Simulation summary

1. InI, sheet, +1% uniaxial strain in its plane, at right angles to a shortest lattice vector: hybrid DFT (HSE06) calculated band gap 2.7 eV
2. cubic strontium fluoride, -0.5% (110) biaxial strain: PBE+SOC calculated band gap 7.1 eV